{"formula": "ScInSe2", "sg": "R3m", "case": "(11-20) surface, 5.7 Å film", "xc": "DFT-PBEsol", "ionization energy [eV]": 4.78}
{"formula": "scheelite-type yttrium orthovanadate", "case": "(101) surface plane, film thickness 13.7 Å", "xc": "DFT-HSE06", "calculated band gap [eV]": 4.67, "experiment": "bulk YVO4 (I41/amd): optical gap 4.0 eV (absorption edge, approximate)"}
{"formula": "CrLa₃BeS₇", "sg": "#173", "case": "V_S (q = 0) center (site 2 of 3), 24-atom supercell, elemental reference states", "xc": "DFT-PBEsol", "remark": "not the ground state", "formation energy [eV]": 3.12}
{"formula": "Fe5Al8", "sg": "I-43m", "case": "Au substituting for Al (12-fold site), 1 in 16", "xc": "DFT-r2SCAN", "density of states within about 0.4 eV of the Fermi level [states/eV per atom]": 0.451, "spin polarisation near the Fermi level [%]": -59.18, "largest spin moment on one atom [μB]": 2.269}
{"formula": "Cu₄Ag", "sg": "#139", "case": "(110) surface plane, film thickness 5.6 Å", "xc": "DFT-HSE06", "remark": "doubtful: it includes the strain energy of another functional's geometry", "surface energy [J/m²]": 1.19}
{"formula": "MgCd2HgSe4", "sg": "I-42m", "xc": "PET-OMat-S (machine-learned potential)", "volume [Å³ per atom]": 29.3}
{"formula": "CsMnBiCl6", "sg": "P312", "case": "(11-20) surface, 3.4 Å film", "xc": "DFT-r2SCAN", "largest spin moment on one atom [μB]": 4.376}
{"formula": "TiSn₂O₄", "sg": "#135", "xc": "DFT-HSE06", "formation energy [eV per atom]": -2.07}